formula, space group, system, measured, method, remark, result
InAl2BN4, P-42m, +3.6% uniaxial deformation along [001], -, PET-OMAD-S (machine-learned potential), -, "κl,avg (300 K) 42.03 W m⁻¹ K⁻¹; lattice contribution to the thermal conductivity normal to the c axis at room temperature 43.61 W m⁻¹ K⁻¹; lattice thermal conductivity in the c direction at room temperature 38.86 W m⁻¹ K⁻¹; mean phonon thermal conductivity κph at room temperature, excluding phonon-isotope scattering 42.37 W m⁻¹ K⁻¹"
2H delafossite YCuO2, -, -, -, PET-OMAD-S+D3(BJ) (machine-learned potential), -, "κl,avg (300 K) 12.88 W m⁻¹ K⁻¹; lattice contribution to the thermal conductivity normal to the c axis at room temperature 12.39 W m⁻¹ K⁻¹; lattice thermal conductivity in the c direction at room temperature 13.86 W m⁻¹ K⁻¹; mean phonon thermal conductivity κph at room temperature, excluding phonon-isotope scattering 12.98 W m⁻¹ K⁻¹"
Mg5ZnO6, P-4m2, at 1.5 GPa, -, PET-OMAD-S (machine-learned potential), -, "κl,avg (300 K) 24.94 W m⁻¹ K⁻¹; lattice contribution to the thermal conductivity normal to the c axis at room temperature 23.21 W m⁻¹ K⁻¹; lattice thermal conductivity in the c direction at room temperature 28.40 W m⁻¹ K⁻¹; mean phonon thermal conductivity κph at room temperature, excluding phonon-isotope scattering 26.38 W m⁻¹ K⁻¹"
NaSnAs, P63mc, -, -, r²SCAN+D3(BJ), -, "κl,avg (300 K) 2.453 W m⁻¹ K⁻¹; lattice contribution to the thermal conductivity normal to the c axis at room temperature 2.946 W m⁻¹ K⁻¹; lattice thermal conductivity in the c direction at room temperature 1.466 W m⁻¹ K⁻¹; mean phonon thermal conductivity κph at room temperature, excluding phonon-isotope scattering 2.484 W m⁻¹ K⁻¹"
15R-ZnS, R3m, +1.5% biaxial strain in the (0001) plane, "unstrained ZnS (phase not stated): thermal conductivity = 27 W/(m K) (grade ZnS(m)); unstrained ZnS (wurtzite, P63mc): thermal conductivity = 27 W/(m K) (in the basal plane); unstrained ZnS (zincblende, F-43m): thermal conductivity = 0.264 W/(cm K) (273 K)", r2SCAN meta-GGA, doubtful: a label or description may not fit the structure that was computed, "κl,avg (300 K) 27.69 W m⁻¹ K⁻¹; lattice contribution to the thermal conductivity normal to the c axis at room temperature 28.38 W m⁻¹ K⁻¹; lattice thermal conductivity in the c direction at room temperature 26.31 W m⁻¹ K⁻¹; mean phonon thermal conductivity κph at room temperature, excluding phonon-isotope scattering 29.76 W m⁻¹ K⁻¹"
zinc blende indium phosphide, -, applied [110]–[001] shear of +2.4%, unstrained InP (F-43m): thermal conductivity = 67 W/(m K) (298 K), r2SCAN meta-GGA, doubtful, "κl,avg (300 K) 69.02 W m⁻¹ K⁻¹; mean phonon thermal conductivity κph at room temperature, excluding phonon-isotope scattering 69.71 W m⁻¹ K⁻¹"
BeZnTe2, P-4m2, -, -, r2SCAN meta-GGA, -, "κl,avg (300 K) 19.96 W m⁻¹ K⁻¹; lattice contribution to the thermal conductivity normal to the c axis at room temperature 21.06 W m⁻¹ K⁻¹; lattice thermal conductivity in the c direction at room temperature 17.75 W m⁻¹ K⁻¹; mean phonon thermal conductivity κph at room temperature, excluding phonon-isotope scattering 21.89 W m⁻¹ K⁻¹"
3C-aluminum nitride, -, -, AlN (P63mc): thermal conductivity = 285 W/(m K) (300 K), PET-OMat-S (machine-learned potential), -, "κl,avg (300 K) 271.8 W m⁻¹ K⁻¹; mean phonon thermal conductivity κph at room temperature, excluding phonon-isotope scattering 272.2 W m⁻¹ K⁻¹"
aluminum selenide, Imm2, -, -, PET-MAD-S 1.6 (machine-learned potential), -, "κl,avg (300 K) 10.71 W m⁻¹ K⁻¹; mean phonon thermal conductivity κph at room temperature, excluding phonon-isotope scattering 11.37 W m⁻¹ K⁻¹"
Mg2ZnAs2, P3m1, (0001) in-plane biaxial strain of -2.25%, -, PET-MAD-S 1.6 (machine-learned potential), -, "κl,avg (300 K) 1.896 W m⁻¹ K⁻¹; lattice contribution to the thermal conductivity normal to the c axis at room temperature 2.322 W m⁻¹ K⁻¹; lattice thermal conductivity in the c direction at room temperature 1.044 W m⁻¹ K⁻¹; mean phonon thermal conductivity κph at room temperature, excluding phonon-isotope scattering 1.915 W m⁻¹ K⁻¹"
MgZnSe2, R3m, (0001) in-plane biaxial strain of +3%, -, PET-OMat-S (machine-learned potential), -, "κl,avg (300 K) 7.368 W m⁻¹ K⁻¹; lattice contribution to the thermal conductivity normal to the c axis at room temperature 7.538 W m⁻¹ K⁻¹; lattice thermal conductivity in the c direction at room temperature 7.028 W m⁻¹ K⁻¹; mean phonon thermal conductivity κph at room temperature, excluding phonon-isotope scattering 7.613 W m⁻¹ K⁻¹"
Li2Ba2BiAs, P-6m2, -, -, r2SCAN meta-GGA, doubtful: two programs disagree under PBEsol, "κl,avg (300 K) 1.683 W m⁻¹ K⁻¹; lattice contribution to the thermal conductivity normal to the c axis at room temperature 1.885 W m⁻¹ K⁻¹; mean phonon thermal conductivity κph at room temperature, excluding phonon-isotope scattering 1.714 W m⁻¹ K⁻¹"